Simulation summary

Fe2OBr3 (C2/m)
functional: r2SCAN+U+rVV10
electron effective mass along [010]: 5.3 m0
effective mass of electrons at an angle of 14° to [10−1]: 38 m0

stannite Cu2MnGeSe4
functional: r2SCAN
electron effective mass in the ab plane: 0.18 m0
conduction-band effective mass along c: 0.16 m0

iron(II) sulfide (FeS) (Cmme)
functional: r2SCAN+rVV10
effective electron mass in the a direction: 1.1 m0
conduction-band effective mass along c: 1.8 m0
electron effective mass along [010]: 2.2 m0

CaAuF5 (P-1)
functional: r2SCAN
effective mass of electrons at an angle of 5° to [01−1]: 3.4 m0
effective mass of electrons at an angle of 14° to [011]: 9.9 m0

CaSc2SiN4 (Cmcm)
functional: r2SCAN
effective electron mass in the a direction: 0.30 m0
electron effective mass along [010]: 0.57 m0
conduction-band effective mass along c: 0.93 m0

Na2AgBr3 (Immm)
functional: r2SCAN+rVV10
effective electron mass in the a direction: 0.30 m0
electron effective mass along [010]: 0.32 m0
conduction-band effective mass along c: 0.34 m0

ScPaGe2O8 (I-4m2)
functional: r2SCAN
conduction-band effective mass along c: 17 m0

CaTa2N4 (Cmcm)
functional: r2SCAN
effective electron mass in the a direction: 0.36 m0
conduction-band effective mass along c: 0.90 m0
electron effective mass along [010]: 1.0 m0

TbErGeBr2 (P3m1)
functional: r2SCAN+rVV10
electron effective mass in the ab plane: 0.22 m0
conduction-band effective mass along c: 1.1 m0

Li3Rh2NpSe6 (C2/m)
functional: r2SCAN
effective mass of electrons at an angle of 11° to [101]: 0.62 m0
effective mass of electrons at an angle of 14° to [10−1]: 1.7 m0
electron effective mass along [010]: 2.0 m0

Rb3V2Cl9 (P6_3/mmc)
functional: r2SCAN+U+rVV10
electron effective mass in the ab plane: 2.4 m0
conduction-band effective mass along c: 1.9 m0

C19H24N4O3 (P1)
functional: r2SCAN+rVV10
electron m* at 8° relative to the a axis: 1.3 m0
effective electron mass at 8° to the b* axis: 4.4 m0

KGe2V3O9 (P6_3/mmc)
functional: r2SCAN+U
electron effective mass in the ab plane: 15 m0

Cs4FeSbCl12 (P4/mmm)
functional: r2SCAN+U+rVV10
electron effective mass in the ab plane: 1.3 m0
conduction-band effective mass along c: 3.1 m0

Na2ZrGeSe4 (P2/m)
functional: r2SCAN
electron effective mass along [010]: 0.28 m0
[101]-direction electron mass: 0.99 m0
effective mass of electrons at an angle of 2° to [10−1]: 13 m0

Cs2Hg2UBr6 (C2/m)
functional: r2SCAN+rVV10
electron effective mass at 15° from the normal to the bc plane: 17 m0
electron effective mass along [010]: 18 m0